DFT results

According to DFT (LDA), Mg2PbZn3Te6 [P3m1] has an electron effective mass of 0.74 m_e.